DFT results

Q: What does r2SCAN give for Ga4AlP2Sb3 (Cm)?
A: The harmonic average of the effective mass of holes over crystal directions is 0.146 m₀.